First-principles data

* monoclinic hafnium oxide, H–F complex (H_i–F_i), spin state with total moment 1 μB for defect charge +1 and 0 μB for defect charge 0: HISS (remark: this method missed its lab check) ε(+/0) − E_v 1.45 eV, E_c − ε(+/0) 5.13 eV
* amorphous InGaZnO4 with 6.9 OH per nm², Cl atom (bonded to Zr; accepting an H bond from O; Cl-Zr 2.59 Å; one of 3 alike) of intact adsorbed ZrCl4, coverage 0.86 per nm²: HSE06 ΔSCF on r²SCAN+rVV10 geometries (remark: not checked against measurements; one small patch, and a learned potential made the glass; the surface is metastable, as it has a lower form; a bond of the surface opens) Cl 2p3/2 core-level shift with respect to Zr-bound Cl in gaseous ZrCl4 -3.35 eV
* amorphous SiO2 surface with an OH density of 4.1 nm⁻², H2O adsorbed on a full inhibitor layer of acetic acid (bound by AcOH + OH* → C2H3O2* + H2O; 3.4 per nm²), 1.45 nm² supercell: ωB97M-V//r²SCAN+rVV10 (remark: r2SCAN+rVV10 missed its lab check on layers' densities and losses; one patch of a glass that a learned potential made; the slab has a lower form) adsorption energy for molecular (undissociated) adsorption, negative if favorable -0.54 eV
* α-Al2O3 in R-3c, W on Al's site, in its lowest form at each charge: DD-r²SCAN (remark: the supercell may bias an open shell's anisotropy; not checked against measurements) minimum principal component of the elastic dipole tensor, charge state +2, Fermi level at the valence band maximum (positive for expansion) 8.1 eV, intermediate principal component of the defect elastic dipole in charge state +2, Fermi energy at the valence-band maximum, positive for a defect that expands the host 12.1 eV, largest principal value of the elastic dipole tensor in charge state +2 with the Fermi level at the VBM (positive for lattice expansion) 26.4 eV
* adsorbate-free Mo(110) surface, ordered monolayer of the carboxylic acid C12H24O2 (R-COOH → RCOO* + ½ H2, R = undecyl), packing density 4.09 molecules/nm², 2 per supercell: BEEF-vdW on rev-vdW-DF2 geometries (remark: not checked against measurements; a carboxylate has bent over, and binds through its carbon too) grafting energy per molecule from the vapour onto the ungrafted surface (favourable when negative) -2.35 eV
* isolated Te⁰–W⁰ atom pair, lowest state identified, spin-unrestricted SCF: scalar-relativistic CCSD(T) (remark: unlike r2SCAN's) net number of unpaired spins at a separation of 1.6 Å 2, net number of unpaired spins at a separation of 1.8 Å 2
* diamond cubic Si in Fd-3m, interstitial C next to interstitial N, charge -1, Cs symmetry, local vibrational mode: the 2nd highest of 6: DFT-r2SCAN mode kinetic energy fraction on the defect N 0.74, mode kinetic energy fraction on the defect C 0.09, squared amplitude of the normalized mass-weighted eigenvector on a Si atom 1.71 Å from the defect N 0.09, squared amplitude of the normalized mass-weighted eigenvector on a Si atom 1.74 Å from the defect N 0.04, squared amplitude of the normalized mass-weighted eigenvector on a Si atom 1.77 Å from the defect N 0.03, angle of the mode eigenvector to a ⟨111⟩ axis at the defect's nitrogen atom 12 °
* C in Fd-3m, interstitial C, charge -1, spin 1/2, about C2v symmetry, nucleus: C with 4 C at 1.40 to 1.58 Å, 2.2 Å from the atom with the most spin, mean of 2 alike: r²SCAN on HSE06 geometries net spin within the atom's Voronoi cell 0.041 electrons
* polar orthorhombic (Pca21) Hf0.5Zr0.5O2 with Y on 6.25% of the cation sites and compensating vacancies on 1.56% of the O sites, (111) film at -1% biaxial strain, one quasi-random Hf15Zr15Y2O63 cell, uniform polarization reversal through the tetragonal structure: DFT (LDA) (remark: not checked against measurements; probably an upper bound) ΔE_sw (switching barrier) 43.5 meV per formula unit
* 3C-SiC in F-43m, B on C's site, 3C polytype, charge 0, spin 1/2, about C1 symmetry, nucleus: Si with 3 C at 1.88 to 1.91 Å and 1 B at 1.93 Å, 1.93 Å from the atom with the most spin: DD-PBE0 on HSE06 geometries net spin within the atom's Voronoi cell 0.016 electrons
* Ti(NMe2)4 adsorbed on Ru(0001), with a quarter layer of O in hcp hollows (2×2), undissociated, 0.99 molecules/nm²: r²SCAN+rVV10 (remark: not checked against measurements) E_ads (negative for stable adsorption) -2.59 eV
* A-lanthanum oxide, Ni atom occupying a La lattice site (Ni_La), ground-state configuration in each charge state: DFT-HSE06 (remark: the supercell may bias an open shell's anisotropy; not checked against measurements) minimum principal component of the elastic dipole tensor, charge state -2, Fermi level at the valence band maximum (positive for expansion) 0.7 eV, intermediate principal component of the defect elastic dipole in charge state -2, Fermi energy at the valence-band maximum, positive for a defect that expands the host 7.0 eV, largest principal value of the elastic dipole tensor in charge state -2 with the Fermi level at the VBM (positive for lattice expansion) 8.1 eV
* zinc-blende BP in F-43m, interstitial Ti, with the pure elements as reservoirs: r²SCAN with HSE06 band edges (remark: a lower state may be missing; not checked against measurements) energy of defect formation with the Fermi level at the gap centre 4.35 eV, preferred defect charge q with the electron chemical potential at mid-gap 1 e